Simulation summary

When the initial uptake of MoOCl4 after the inhibitor trimethoxy(propyl)silane (100 Pa; a layer with a one-molecule gap in each cell wherever it stays) on bare TiN(100) versus amorphous SiO2 with 4.1 OH per nm² (precursor at 10 Pa) is calculated with transition-state theory on rev-vdW-DF2//r2SCAN+rVV10 (no better than guessing on published processes) (remark: this method missed its lab check on sticking probabilities; first steps on ideal surfaces, not a film's selectivity; one patch of a glass that a learned potential made; the slab has a lower form; this approach missed its lab check on selectivity; uptake on TiN(100) may be too high), the log₁₀(r(TiN(100))/r(SiO2)), T = 250 °C is 2.3, the log₁₀(r(TiN(100))/r(SiO2)), T = 400 °C is 2.9 and the log₁₀(r(TiN(100))/r(SiO2)), T = 550 °C is 3.2.